CdHgZn$_{4}$S$_{4}$Se$_{2}$ [Cm]; DFT (r2SCAN); volume: 22.4 Å³ per atom
Ga$_{4}$N$_{2}$PAs [P$\bar{4}$2m]; HISS; theoretical band gap: 0.33 eV